DFT results

bare Mo(110) surface, surface Mo atom (bonded to 10 Mo, and to O of the adsorbate; level with the adsorbate-free surface's top heavy atom; one of 3 alike) beside intact adsorbed tBuCOOH, adsorbed at a surface density of 0.89 × 10¹⁴ per cm² by PBEsol ΔSCF on r²SCAN+rVV10 geometries (remark: its lab check passed, but had no case like this) -> binding energy of the Mo 3d5/2 photoemission line (zero at the Fermi level, calibrated using one measured line) 227.84 eV, ΔEB(Mo 3d5/2) relative to the substrate line -0.05 eV